Calculated properties

r²SCAN+rVV10 gives the reaction Mo(PhEt)2 → C16H19Mo* + H* (by C-H scission, on the surface's metal atoms; Mo(PhEt)2 = bis(ethylbenzene)molybdenum) at a full inhibitor layer of pyridine (bound by pyridine → C5H4N* + ½ H2; 4.5 per nm²), less one molecule per cell, on bare TiN(100) (1.78 nm² cell) (remark: an unconfirmed saddle) a C–H distance between the reacting atoms in the transition state of 1.60 angstrom, a H–Ti distance between the reacting atoms in the transition state of 2.38 angstrom and a C–Ti distance between the reacting atoms in the transition state of 2.41 angstrom.

r2SCAN meta-GGA predicts that an oxygen interstitial defect next to an oxygen interstitial defect in silicon (charge 0, Cs symmetry, local vibrational mode: the 2nd highest of 4, an asymmetric Si-O-Si stretch) has a modal KE fraction on the other defect O of 0.74, a fractional contribution to the mode kinetic energy from a Si neighbour 1.62 Å away from the O of the defect of 0.15, a fractional contribution to the mode kinetic energy from a Si neighbour 1.65 Å away from the O of the defect of 0.08, a fractional contribution of one of the defect's two oxygen atoms to the kinetic energy of the mode of 0.02 and an angle between ⟨111⟩ and the displacement of the other of the two O atoms in the defect of 0 degrees.